We ran r²SCAN+rVV10 on Ti at the coincidence interface of Cu(111) with two sheets of 2H-MoS2 (most energetically favourable site, 1 impurity atom per 1.04 nm², cell matching 19:12, misorientation 6.6°, strain on MoS2 -0.2%/-0.2%) (remark: an idealized interface, with no sites tried inside the MoS2) and found that its minimum Ti-S distance from the solute is 2.43 Å, its minimum Ti-Cu distance from the solute is 2.62 Å, its minimum Ti-Mo distance from the solute is 3.17 Å, its Bader charge on the Ti solute atom is 1.41 e, its Hirshfeld spin moment of the Ti solute is 0.00 μB and its Voronoi volume of the Ti solute is 13.1 Å3.